First-principles data

| compound | space group | case | method | remark | vertical emission energy if radiative (electron capture at charge -1) [eV] | vertical photoionization energy (electron release from charge -2) [eV] |
|---|---|---|---|---|---|---|
| monoclinic hafnium oxide | P2_1/c | Hf-site Rh, overall spin moment 0 μB when the defect charge is -1, 1 μB when it is -2 | DD-r2SCAN | such values missed their lab check | 0.73 | 3.53 |